DFT results

formula  system  functional  remark  minimum harmonic wavenumber among the band's modes [cm⁻¹]  ν̃_harm of the band's highest-wavenumber component [cm⁻¹]
otherwise H-passivated Si(001)-(2×1) surface  band of the bend of GeH bonded to Ge and two Si (2 modes per cell) at the reacting site after the step SiH4(g) → SiH3* + H* (at the two atoms of one dimer (bare Ge and bare Ge)), cell area 2.4 nm²  r²SCAN+rVV10  the product may have lower forms  557  575
alpha-cristobalite SiO₂ (101) surface carrying 4.9 × 10¹⁴ NH₂/cm²  band of the antisymmetric N-H stretch of weakly hydrogen-bonded NH2 bonded to Si (8 modes per cell), cell area 1.6 nm²  r²SCAN+rVV10  such values missed their lab check in r2SCAN+rVV10; one of several forms of this termination  3577  3612